Calculated properties

Task: estimate the PBEsol result for substitutional O on the B site (O_B) in AlB2-type titanium diboride in P6/mmm (1/16 substitution).
Answer: substitution energy 2.63 eV

Q: What does r2SCAN give for substitutional Sn on the Al site (Sn_Al) in La2PtAl3 in R-3m (1/12 substitution)?
A: The substitution energy is -0.03 eV.

Q: What does PET-OMat-S (machine-learned potential) give for substitutional Cu on the Co site (Cu_Co) in TiIrCo4 in F-43m (1/16 substitution)?
A: The substitution energy is 0.48 eV.

Q: What does OFR2 give for substitutional Pt on the Nb site (Pt_Nb) in hexagonal niobium diboride (1/8 substitution) (remark: doubtful: it includes the strain energy of another functional's geometry)?
A: The substitution energy is 3.86 eV.

Q: What does r2SCAN+D3(BJ)-ATM+SOC give for Si substituting for Ga (site 2 of 3) in Ga7AlAs8 in Fmm2 (1 in 14) (remark: doubtful: it includes the strain energy of another functional's geometry)?
A: The substitution energy is 1.63 eV.

Task: estimate the rVV10 result for substitutional Te on the Se site (Te_Se) in W3MoS6Se2 in Imm2 (1/4 substitution).
Answer: substitution energy 0.91 eV

Task: estimate the LDA result for substitutional Hf on the Ta site (Hf_Ta) (site 1 of 2) in 4Hc-tantalum diselenide in P6_3mc (1/16 substitution) (remark: doubtful: it includes the strain energy of another functional's geometry).
Answer: substitution energy -0.81 eV

Q: What does r2SCAN give for substitutional Sb on the Sn site (Sb_Sn) in Cd3SnTe4 in I-42m (1/4 substitution) (remark: doubtful)?
A: The substitution energy is 1.29 eV.

Q: What does HSE06 give for substitutional In on the Sn site (In_Sn) (site 3 of 4) in La3Ru2Sn7 in P2/m (1/14 substitution)?
A: The substitution energy is 0.30 eV.

Q: What does rev-vdW-DF2 give for substitutional Ag on the Pt site (Ag_Pt) in Sr2PtH4 in I4/mmm (1/5 substitution) (remark: doubtful: it includes the strain energy of another functional's geometry)?
A: The substitution energy is 1.50 eV.

Task: estimate the HSE06 result for substitutional Li on the Ag site (Li_Ag) in PtAgCu2 in P4/mmm (1/8 substitution).
Answer: substitution energy -0.45 eV

Q: What does r2SCAN give for substitutional Cd on the Ag site (Cd_Ag) (3-fold site) in Ca2RuAg3O6 in C2/m (1/9 substitution) (remark: not the ground state)?
A: The substitution energy is -0.84 eV.

Q: What does MACE-MPA-0 (machine-learned potential) give for Sb substituting for Se in Sn4SeTe3 in P2/c (1 in 4)?
A: The substitution energy is 0.91 eV.

Q: What does LDA give for substitutional Sn on the Co site (Sn_Co) (12-fold site) in Co2Al5 in P6_3/mmc (1/8 substitution) (remark: doubtful: it includes the strain energy of another functional's geometry)?
A: The substitution energy is 4.23 eV.

Task: estimate the PET-MAD-S 1.6 (machine-learned potential) result for a Sb substitutional (Sb_C) in carbon in Fd-3m (1/32 substitution).
Answer: substitution energy 11.90 eV

Task: estimate the HSE06 result for substitutional Ge on the C site (Ge_C) (next to 6 Ti) in Ta2Ti3C5 in R-3m (1/20 substitution).
Answer: substitution energy 3.68 eV

Task: estimate the PBEsol result for substitutional Au on the Rh site (Au_Rh) in Hf3FeRh2 in P4/mmm (1/8 substitution).
Answer: substitution energy 1.07 eV

Task: estimate the PET-OMat-S (machine-learned potential) result for substitutional Na on the Sn site (Na_Sn) in A15 Mo3Sn (1/8 substitution).
Answer: substitution energy 3.31 eV

Task: estimate the r2SCAN+SOC result for substitutional Ti on the Nb site (Ti_Nb) (site 3 of 4) in ordered Ta0.375Nb0.625P in Amm2 (1/10 substitution).
Answer: substitution energy -0.10 eV

Task: estimate the r2SCAN result for substitutional As on the Te site (As_Te) in Li8N2Te in I4_1md (1/4 substitution).
Answer: substitution energy 1.90 eV

Q: What does PBEsol give for substitutional In on the Ga site (In_Ga) (next to 1 N) in Ga7AlN5As3 in P3m1 (1/14 substitution)?
A: The substitution energy is 1.74 eV.

Task: estimate the r2SCAN result for substitutional La on the Sr site (La_Sr) in Ba2SrIn in P4/mmm (1/8 substitution).
Answer: substitution energy 1.14 eV

Q: What does r2SCAN+SOC give for Al substituting for Ge in HfGe in Fm-3m (1 in 16) (remark: doubtful: it includes the strain energy of another functional's geometry)?
A: The substitution energy is 1.72 eV.

Task: estimate the r2SCAN result for substitutional Ta on the Zr site (Ta_Zr) in ZrTiSn in P4/nmm (1/8 substitution).
Answer: substitution energy 1.52 eV